formula & space group & system & functional & static ω$_{min}$ in the supercell (SCPH, ML potential, T = 300 K) [cm^-1] & static ω of the softest cell-doubling phonon (T = 300 K, SCPH, ML potential) [cm^-1] & σ^A(300 K) from SCPH using an ML potential & F$_{vib}$(300 K, SCPH, MLIP) [meV/atom] & SCPH stabilisation temperature with a machine-learned force field [K] \\
\hline
Al$_4$BaLa & P6/mmm & temperature: 300 & PET-MAD, anharmonic (SCPH), on a structure that the potential relaxed and DFT didn't & 43 & 43 & 0.24 & -25.8 & 0.0 \\